DFT results

When ordered Bi2S1.5Se0.5Te [R3m] is calculated with r2SCAN+D3(BJ), the energy of formation is -0.38 eV per atom.
We ran PET-OMat-S (machine-learned potential) on NaAsS2 [C2/c] and found that its energy of formation is -0.60 eV per atom.